* the transition state of the gas-phase protolysis W(OH)Br4 + H2O → W(OH)2Br3 + HBr, doublet path: ωB97X-D3(BJ) incipient H–Br bond distance 1.54 Å, MBO of the forming H–Br bond 0.71